DFT results

SiMeCl3 adsorbed on bare C54-TiSi2(001), associative (non-dissociative) adsorption at 0.64 nm⁻² by rev-vdW-DF2 (remark: not checked against measurements; the thin slab distorts; the surface is metastable, as it has a lower form; at best metastable, as a reacted form is lower in r2SCAN+rVV10) => adsorption energy (negative if bound) -0.79 eV
AlClI₂ adsorbed on the Al/Co termination of CoAl(110) by RPBE//rev-vdW-DF2 (remark: the same calculation in rev-vdW-DF2 missed its lab check; an adsorbate has partly split; some starts fell apart, so it may be short-lived) => adsorption energy E_ads (negative = bound) -2.12 eV, E_f (vs. Al(s), HCl(g), HI(g), H₂(g)) -4.86 eV
H₂(ads) on a-InGaZnO₄, OH site density 6.9 /nm², associative (non-dissociative) adsorption at 0.86 nm⁻² by ωB97M-V//r2SCAN+rVV10 (remark: not checked against measurements; one small patch, and a learned potential made the glass; the surface is metastable, as it has a lower form) => adsorption energy (negative if bound) -0.15 eV
SiH2I2 adsorbed on bare monoclinic ZrO2(-111), coverage 0.75 per nm², intact by rev-vdW-DF2//r2SCAN+rVV10 (remark: not checked against measurements; partly dissociated, with a bond stretched by over 18%; at best metastable, as a reacted form is lower in r2SCAN+rVV10) => adsorption energy (negative if bound) -1.57 eV
MoF6 adsorbed on bare Mo(110), coverage 0.89 per nm², intact by rev-vdW-DF2 (remark: the same calculation in r2SCAN+rVV10 missed its lab check; at best metastable, as a reacted form is lower in r2SCAN+rVV10) => adsorption energy (negative if bound) -2.53 eV
Ta(NtBu)(NEt2)3 adsorbed on Ru(0001), with a full layer of H in fcc hollows, associative (non-dissociative) adsorption at 0.63 nm⁻² by rev-vdW-DF2 (remark: not checked against measurements; at best metastable, as a reacted form is lower in r2SCAN+rVV10) => adsorption energy (negative if bound) -1.07 eV
SiMe3(NMe2) adsorbed on Si0.5Ge0.5(100)-(2×1), with one H on each dimer atom, coverage 0.82 per nm², intact by ωB97M-V//r2SCAN+rVV10 (remark: not checked against measurements; one random arrangement of the alloy) => adsorption energy (negative if bound) -0.54 eV
(CH3)2AlCl adsorbed on unterminated Cu₂O(111), associative (non-dissociative) adsorption at 0.81 nm⁻² by RPBE-D3//r2SCAN+rVV10 (remark: not checked against measurements; counts from the monomer, though the vapour can be largely dimers; the surface is metastable, as it has a lower form; at best metastable, as a reacted form is lower in r2SCAN+rVV10) => adsorption energy (negative if bound) -2.50 eV
AlCl adsorbate on Rh(111) by r2SCAN+rVV10//rev-vdW-DF2 (remark: the same calculation in rev-vdW-DF2 missed its lab check; the slab's lower magnetic state isn't used) => adsorption energy E_ads (negative = bound) -3.87 eV, formation energy with Al(s), HCl(g) and H₂(g) as reference states -3.10 eV
ZrCl₄ adsorbed on α-cristobalite SiO₂(101) with 2.4 × 10¹⁴ OSiMe3 and 2.4 × 10¹⁴ OH per cm², associative (non-dissociative) adsorption at 0.61 nm⁻² by rev-vdW-DF2//r2SCAN+rVV10 (remark: not checked against measurements; distant slab atoms move, so it may depend on the cell's size; one of several forms of this termination) => adsorption energy (negative if bound) -0.76 eV
CH3OH adsorbed on Co(0001) by r2SCAN+rVV10//rev-vdW-DF2 (remark: the same calculation in rev-vdW-DF2 missed its lab check) => adsorption energy E_ads (negative = bound) -0.70 eV, formation energy relative to CH₄(g), H₂O(g) and H₂(g) 0.58 eV
NH₃ on hydroxylated β-Ga₂O₃(010) with 5.8 nm⁻² terminal and 5.8 nm⁻² bridging OH, associative (non-dissociative) adsorption at 0.73 nm⁻² by RPA+rSE@PBEsol//r2SCAN+rVV10 (remark: not checked against measurements) => adsorption energy (negative if bound) -1.17 eV
atomic F adsorbed on bare diamond(100), with symmetric dimers (2×1), coverage of 0.99 nm⁻² by RPBE-D3//r2SCAN+rVV10 (remark: the same calculation in r2SCAN+rVV10 missed its lab check) => adsorption energy (negative if bound) -4.28 eV, energy of adsorption from half an isolated F₂ molecule -3.31 eV
AlMe2Cl adsorbed on bare amorphous HfO2, associative (non-dissociative) adsorption at 0.84 nm⁻² by RPBE-D3//r2SCAN+rVV10 (remark: not checked against measurements; one small patch, and a learned potential made the glass; counts from the monomer, though the vapour can be largely dimers) => adsorption energy (negative if bound) -2.69 eV
BCl3 adsorbed on β-Si3N4(0001) with 6.0 F and 6.0 NH per nm², coverage 0.67 per nm², intact by r2SCAN+rVV10 (remark: not checked against measurements) => adsorption energy (negative if bound) -0.39 eV
NH3 adsorbed on bare zinc-blende ZnS(110), associative (non-dissociative) adsorption at 0.82 nm⁻² by r2SCAN+rVV10 (remark: this method missed its lab check) => adsorption energy (negative if bound) -1.30 eV
SiH4 adsorbed on Si(100)-(2×1), with one H on each dimer atom, coverage 0.85 per nm², intact by r2SCAN+rVV10 in VASP (remark: not checked against measurements) => adsorption energy (negative if bound) -0.20 eV
cyclo[C(CH2CH3)(SiCl3)CHCHCHCH] adsorbed on Si-terminated NiSi2(111) by RPBE//rev-vdW-DF2 (remark: the same calculation in rev-vdW-DF2 missed its lab check) => adsorption energy E_ads (negative = bound) 0.40 eV, formation energy (gas-phase reference states: CH₄, SiH₄, HCl, H₂) 6.60 eV
EtOH adsorbed on bare GaAs(110), associative (non-dissociative) adsorption at 0.74 nm⁻² by RPBE-D3//r2SCAN+rVV10 (remark: the same calculation in r2SCAN+rVV10 missed its lab check) => adsorption energy (negative if bound) -0.81 eV
CH₃(ads) on a-Al₂O₃, OH site density 7.2 /nm², associative (non-dissociative) adsorption at 0.90 nm⁻² by RPBE-D3//r2SCAN+rVV10 (remark: not checked against measurements; one small patch, and a learned potential made the glass; the surface is metastable, as it has a lower form) => adsorption energy (negative if bound) -0.34 eV
OH adsorbed on bare GaN(10-10), coverage 1.01 per nm², intact by rev-vdW-DF2//r2SCAN+rVV10 (remark: not checked against measurements) => adsorption energy (negative if bound) -2.81 eV
atomic F adsorbed on bare TiN(111), ending in Ti, coverage of 1.08 nm⁻² by RPBE (remark: the same calculation in r2SCAN+rVV10 missed its lab check; the slab's magnetism is unchecked) => adsorption energy (negative if bound) -5.95 eV, energy of adsorption from half an isolated F₂ molecule -4.96 eV
SiMe3(OEt) adsorbed on hydroxylated anatase TiO2(001), with 4.7 terminal OH per nm², associative (non-dissociative) adsorption at 0.78 nm⁻² by r2SCAN+rVV10 (remark: not checked against measurements; the real surface's reconstruction is left out) => adsorption energy (negative if bound) -0.93 eV
cod adsorbed on Ir(211), cod: 1,5-cyclooctadiene by r2SCAN+rVV10//rev-vdW-DF2 (remark: the same calculation in rev-vdW-DF2 missed its lab check) => adsorption energy E_ads (negative = bound) -3.78 eV, formation energy referenced to gas-phase CH₄ and H₂ 5.43 eV
adsorbed HF on bare Ta(110), associative (non-dissociative) adsorption at 0.81 nm⁻² by vdW-DF2 (remark: the same calculation in r2SCAN+rVV10 missed its lab check; at best metastable, as a reacted form is lower in r2SCAN+rVV10) => adsorption energy (negative if bound) -0.21 eV
Ti(NMe2)4 adsorbed on bare Cu(111), associative (non-dissociative) adsorption at 0.67 nm⁻² by r2SCAN+rVV10 (remark: this method missed its lab check) => adsorption energy (negative if bound) -1.64 eV
acetylacetone (enol) adsorbed on a free monolayer of h-BN, associative (non-dissociative) adsorption at 0.74 nm⁻² by r2SCAN+rVV10 (remark: not checked against measurements) => adsorption energy (negative if bound) -0.54 eV
Al(Me-amd)(CH₃)₂* on mixed Al/Ni-terminated NiAl(110), Me-amd: N,N'-dimethylacetamidinate by rev-vdW-DF2 (remark: this method missed its lab check) => adsorption energy E_ads (negative = bound) -1.38 eV, E_f (vs. Al(s), CH₄(g), NH₃(g), H₂(g)) 3.21 eV
surface-bound CO on silicon-terminated Mo₅Si₃(110) by RPBE//rev-vdW-DF2 (remark: the same calculation in rev-vdW-DF2 missed its lab check) => adsorption energy E_ads (negative = bound) -1.22 eV, formation energy relative to CH₄(g), H₂O(g) and H₂(g) 1.50 eV
atomic H adsorbed on bare Ge(100), with buckled dimers (p(2×2)), coverage 0.78 per nm² by HSE06-D3//r2SCAN+rVV10 (remark: the same calculation in r2SCAN+rVV10 missed its lab check) => adsorption energy (negative if bound) -2.64 eV, energy of adsorption from half an isolated H₂ molecule -0.38 eV
Ti(NMe2)4 adsorbed on a free monolayer of MoS2, with one top S in 16 missing, associative (non-dissociative) adsorption at 0.72 nm⁻² by RPBE-D3//r2SCAN+rVV10 (remark: not checked against measurements; the gap nearly closes, so it's sensitive to the cell and method) => adsorption energy (negative if bound) -0.88 eV
atomic F adsorbed on hydroxylated wurtzite ZnO(0001), with 5.6 bridging OH per nm², coverage of 0.92 nm⁻² by rev-vdW-DF2//r2SCAN+rVV10 (remark: not checked against measurements; a self-trapped state could be lower; the gap nearly closes, so it's sensitive to the cell and method; the slab has an unscreened polarization field) => adsorption energy (negative if bound) -3.23 eV, energy of adsorption from half an isolated F₂ molecule -2.06 eV